Computed values

CaSc2Te4 in Cmcm by r2SCAN+rVV10 -> minimum Sc–Te interatomic distance 2.85 Å, minimum Ca–Te interatomic distance 3.11 Å
In9 Mg1 Sc2 in P4/mmm by DFT (r2SCAN) -> minimum Sc–In interatomic distance 3.16 Å, nearest-neighbour spacing d(In–In) 3.19 Å, minimum Mg–In interatomic distance 3.19 Å
Pb2 S5 Sb2 in Pnma by r2SCAN+rVV10 -> minimum Sb–S interatomic distance 2.41 Å, minimum Pb–S interatomic distance 2.80 Å
Cu1 Mn1 Te3 Y1 in Cmcm by r2SCAN+rVV10 -> minimum Cu–Te interatomic distance 2.58 Å, minimum Cu–Mn interatomic distance 2.63 Å, minimum Y–Te interatomic distance 3.09 Å
Cu1 O7 P2 Zn1 in P2₁/c by r2SCAN+U -> minimum P–O interatomic distance 1.50 Å, minimum Cu–O interatomic distance 1.93 Å, minimum Zn–O interatomic distance 2.02 Å
Ga1 Pd1 Rh1 in I4mm by DFT (r2SCAN) -> minimum Rh–Ga interatomic distance 2.52 Å, minimum Pd–Ga interatomic distance 2.60 Å
Ba1 O4 Sc1 Y1 in Pnma by DFT (r2SCAN) -> minimum Sc–O interatomic distance 1.94 Å, minimum Y–O interatomic distance 2.24 Å, minimum Ba–O interatomic distance 2.65 Å
Cu1 Sc2 Y1 in Cmcm by DFT (r2SCAN) -> minimum Sc–Cu interatomic distance 2.58 Å, minimum Y–Cu interatomic distance 2.85 Å
C₁₈H₁₇ClO₂S in P-1 by r2SCAN+rVV10 -> minimum C–H interatomic distance 1.08 Å, minimum C–O interatomic distance 1.35 Å, nearest-neighbour spacing d(C–C) 1.37 Å, minimum O–S interatomic distance 1.50 Å, minimum C–Cl interatomic distance 1.74 Å
Sc3Ir2Zn3 in P-62m by DFT (r2SCAN) -> minimum Sc–Ir interatomic distance 2.70 Å, nearest-neighbour spacing d(Zn–Zn) 2.70 Å
Cu3 Pd2 Zn1 in C2/m by DFT (r2SCAN) -> nearest-neighbour spacing d(Cu–Cu) 2.48 Å, minimum Pd–Zn interatomic distance 2.56 Å, minimum Pd–Cu interatomic distance 2.58 Å
Ag1 Ba1 In2 Zn1 in Imm2 by DFT (r2SCAN) -> minimum Zn–In interatomic distance 2.73 Å, minimum Ag–Zn interatomic distance 2.77 Å, minimum Ba–In interatomic distance 3.64 Å
Ba₄Mn₃CmO₁₂ in C2/m by r2SCAN+U -> minimum Mn–O interatomic distance 1.86 Å, Cm–O nearest-neighbor distance 2.11 Å, minimum Ba–O interatomic distance 2.78 Å
Ge1 S2 Sc6 Te3 in C2/m by DFT (r2SCAN) -> minimum Sc–S interatomic distance 2.64 Å, minimum Sc–Ge interatomic distance 2.66 Å, minimum Sc–Te interatomic distance 2.97 Å
C16H15AgN4O3S in P-1 by r2SCAN+rVV10 -> minimum C–H interatomic distance 1.08 Å, minimum C–N interatomic distance 1.35 Å, nearest-neighbour spacing d(C–C) 1.37 Å, minimum O–S interatomic distance 1.46 Å, minimum Ag–N interatomic distance 2.17 Å
Ag1 Cu5 P1 in P4/mmm by DFT (r2SCAN) -> minimum Cu–P interatomic distance 2.32 Å, nearest-neighbour spacing d(Cu–Cu) 2.58 Å, minimum Cu–Ag interatomic distance 2.64 Å
Nb2 Ta5 W1 in Pbam by DFT (r2SCAN) -> minimum Ta–Nb interatomic distance 2.79 Å, minimum Ta–W interatomic distance 2.79 Å, nearest-neighbour spacing d(Ta–Ta) 2.80 Å
InTaVO6 in C2/c by r2SCAN+U -> minimum V–O interatomic distance 1.87 Å, minimum Ta–O interatomic distance 1.96 Å, minimum In–O interatomic distance 2.17 Å
Ca3Te2Se in Immm by r2SCAN+rVV10 -> minimum Ca–Se interatomic distance 2.99 Å, minimum Ca–Te interatomic distance 3.12 Å
Bi3 Sb2 Sc6 Te1 in C2/m by r2SCAN+rVV10 -> minimum Sc–Sb interatomic distance 2.92 Å, minimum Sc–Bi interatomic distance 2.94 Å, minimum Sc–Te interatomic distance 2.98 Å
NiPdGe in P4/nmm by DFT (r2SCAN) -> minimum Ni–Ge interatomic distance 2.36 Å, minimum Pd–Ge interatomic distance 2.46 Å
As2 Pb1 Se4 in R-3m by r2SCAN+rVV10 -> minimum As–Se interatomic distance 2.64 Å, minimum Pb–Se interatomic distance 3.01 Å
Ca1 Mg2 in P6₃/mmc by DFT (r2SCAN) -> nearest-neighbour spacing d(Mg–Mg) 3.08 Å, minimum Ca–Mg interatomic distance 3.61 Å
Au2ZnIn in P21/m by DFT (r2SCAN) -> minimum Au–Zn interatomic distance 2.65 Å, minimum Au–In interatomic distance 2.80 Å